Computed values

Formula & Space group & Method & Result \\
\hline
C₆H₁₄Cl₂Na₂O₉S₂ & #15 & HSE06 & calculated smallest direct gap 6.68 eV; calculated band gap with SOC 6.66 eV \\
C2 Pt1 Rb2 & #164 & HSE06 & calculated smallest direct gap 1.79 eV; calculated band gap with SOC 1.48 eV; calculated direct band gap with SOC 1.48 eV \\
O13 Pb4 Sb2 Sn2 & #44 & HSE06 & calculated smallest direct gap 2.90 eV; calculated band gap with SOC 2.22 eV; calculated direct band gap with SOC 2.78 eV \\
H1 O9 Sr2 V3 & #11 & HSE06 & calculated smallest direct gap 3.16 eV \\